Q: What does r2SCAN give for Mo at the Σ9 (114)[1-10] symmetric tilt grain boundary in fcc Ir (one solute atom per 1.25 nm²) (remark: not checked against measurements; the parted cell's thin grains changed as it relaxed)?
A: The free-surface segregation energy from a substitutional site in bulk Ir (negative if bound) (solute left where the cleavage finds it) is 0.35 eV.